Calculated properties

amorphous InGaZnO4, Co on Ga's site, mean over sites; DFT-HSE06 (remark: this method failed its lab check; a learned potential made the glass); effective correlation energy U (charge 0): 1.46 eV
glassy SiN$_{1.333}$, Si-site Bi (BiSi), mean across sites; DFT-HSE06 (remark: this method failed its lab check in oxides; a learned potential made the glass; only 1 of 6 sites gave a value); effective correlation energy U (charge -1): 3.26 eV
glassy LaAlO$_{3}$, O-site C (CO), mean across sites; DFT-HSE06 (remark: this method failed its lab check; a learned potential made the glass); effective correlation energy U (charge +1): 0.80 eV; effective correlation energy U (charge 0): -0.18 eV; effective correlation energy U (charge -1): 0.25 eV
glassy Ta$_{2}$O$_{5}$, O-site C (CO), mean across sites; DFT-HSE06 (remark: this method failed its lab check; a learned potential made the glass); effective correlation energy U (charge +1): -0.11 eV; effective correlation energy U (charge 0): 0.38 eV; effective correlation energy U (charge -1): -0.60 eV
glassy Ga$_{2}$O$_{3}$, O-site F (FO), mean across sites; DFT-HSE06 (remark: this method failed its lab check; a learned potential made the glass; only 2 of 6 sites gave a value); effective correlation energy U (charge 0): -1.10 eV